DFT results

We ran DFT (PBEsol) on the point defect Ru_Fe (next to 4 Fe and 8 Ni) in Fe5Ni4 in I4/mmm (1 out of 15) and found that its substitution energy is 0.57 eV.
When the point defect Cl_S in 1T-vanadium(IV) sulfide (1 out of 18) is calculated with HSE06+D3(BJ) (remark: doubtful: it includes the strain energy of another functional's geometry), the substitution energy is -1.00 eV.
When Pb substituting for Sb (next to 1 Co, 1 Rh and 2 Sb) in RhCo3Sb12 in R-3 (1 in 24) is calculated with r2SCAN meta-GGA (remark: doubtful), the substitution energy is 0.83 eV.
We ran PET-OMAD-S (machine-learned potential) on the point defect Mg_In in LaPdIn4Ga2 in P4/mmm (1 out of 16) and found that its substitution energy is -0.50 eV.
We ran DFT-LDA on the point defect Li_Ge (site 2 of 3) in ordered Sn0.5Ge0.5Se in P3m1 (1 out of 9) (remark: doubtful: it includes the strain energy of another functional's geometry) and found that its substitution energy is -1.73 eV.
When the point defect Bi_Pb in Pb2AlNbO6 in Fm-3m (1 out of 8) is calculated with DFT (PBEsol), the substitution energy is 1.74 eV.
When the point defect Ge_As (site 6 of 6) in InGa3Al2As6 in P1 (1 out of 12) is calculated with DFT-LDA (remark: doubtful: it includes the strain energy of another functional's geometry), the substitution energy is 1.57 eV.
We ran HSE06 hybrid DFT on the point defect Br_S in ordered NaAlS0.5Se1.5 in C2 (1 out of 6) (remark: doubtful: it includes the strain energy of another functional's geometry) and found that its substitution energy is 2.28 eV.
When the point defect Cl_O (4-fold site) in NiCu3O6 in Cmmm (1 out of 18) is calculated with HSE06 hybrid DFT (remark: doubtful: it includes the strain energy of another functional's geometry), the substitution energy is 0.80 eV.
When the point defect As_N in MgGeN2 (magnesium germanium nitride) in I-42d (1 out of 20) is calculated with r2SCAN meta-GGA, the substitution energy is 3.04 eV.
When the point defect Y_Ca (16-fold site) in Ca3Au2Ga7 in C2/m (1 out of 9) is calculated with SevenNet-0 (machine-learned potential), the substitution energy is -0.24 eV.
When the point defect Mg_Ga (site 1 of 3) in Ga3Al5N7As in Cm (1 out of 6) is calculated with optB88-vdW (remark: doubtful: it includes the strain energy of another functional's geometry), the substitution energy is -0.94 eV.
When the point defect Ga_Hg in wurtzite-stannite Cu2HgSiS4 (1 out of 4) is calculated with HSE06 hybrid DFT (remark: doubtful: it includes the strain energy of another functional's geometry), the substitution energy is 0.35 eV.
When the point defect Ni_Rh in NbRhAs2 in Pnma (1 out of 8) is calculated with HSE06 hybrid DFT, the substitution energy is 0.56 eV.
When the point defect Ag_Zn (site 4 of 6) in ordered Mg0.25Zn0.75S0.5Se0.5 in P3m1 (1 out of 18) is calculated with DFT (PBEsol), the substitution energy is 2.04 eV.
When the point defect Mg_In in PdNiIn4 in Fmmm (1 out of 16) is calculated with DFT (PBEsol), the substitution energy is -0.28 eV.
We ran SevenNet-0 (machine-learned potential) on a vanadium substitutional on Nb (16-fold site) in Be3Nb in R-3m (1 out of 12) and found that its substitution energy is -0.24 eV.
When Ti substituting for Ca (next to 12 Al and 4 Ca) in Ca3YAl8 in P3m1 (1 in 9) is calculated with HSE06 hybrid DFT, the substitution energy is 0.84 eV.
When Ir substituting for Bi in MgBi2O6 in P42/mnm (1 in 8) is calculated with r2SCAN meta-GGA (remark: doubtful), the substitution energy is 0.37 eV.
When the point defect Ga_As in luzonite (Cu3AsS4) (1 out of 5) is calculated with PET-MAD-S 1.6 (machine-learned potential), the substitution energy is -1.93 eV.
We ran r²SCAN+SOC on the point defect Bi_Ti in B11 TiAg in P4/nmm (1 out of 16) (remark: doubtful: it includes the strain energy of another functional's geometry) and found that its substitution energy is 0.90 eV.
When Bi substituting for Te (site 3 of 3) in Hg5SSeTe3 in Cm (1 in 9) is calculated with HSE06 hybrid DFT (remark: doubtful: it includes the strain energy of another functional's geometry), the substitution energy is 1.43 eV.
We ran DFT (PBEsol) on the point defect Se_S in braggite (PdPt3S4) (1 out of 16) and found that its substitution energy is 0.44 eV.
When the point defect Re_Ta in beta-trilithium tantalate in C2/c (1 out of 4) is calculated with r²SCAN+D3(BJ)-ATM, the substitution energy is 5.84 eV.
When the point defect Pb_In in LaCuIn in P31m (1 out of 9) is calculated with r²SCAN+SOC, the substitution energy is 0.10 eV.
We ran PET-OMat-S (machine-learned potential) on Pb substituting for Na in Rb2Na2ThO4 in C2/m (1 in 6) and found that its substitution energy is 1.17 eV.
We ran DFT (PBEsol) on the point defect P_As (site 3 of 4) in CoPdAs6 in C2/m (1 out of 24) and found that its substitution energy is -0.10 eV.
When the point defect Na_Ni in L12 Ni3Fe (1 out of 24) is calculated with PET-OMat-S (machine-learned potential), the substitution energy is 2.70 eV.
We ran PET-OMat-S (machine-learned potential) on the point defect Cl_C in Cr23C6 in Fm-3m (1 out of 6) and found that its substitution energy is 3.48 eV.
When the point defect P_Te in ordered HgS0.5Te0.5 in P-4m2 (1 out of 8) is calculated with MACE-MPA-0 (machine-learned potential), the substitution energy is 0.73 eV.
We ran TM on the point defect Hf_Ta (next to 6 N) in Ta2Nb4CN5 in Pmm2 (1 out of 8) (remark: doubtful: it includes the strain energy of another functional's geometry) and found that its substitution energy is -0.41 eV.
We ran r2SCAN meta-GGA on the point defect In_Ag in SrAg3Al2 in P6/mmm (1 out of 18) and found that its substitution energy is -0.05 eV.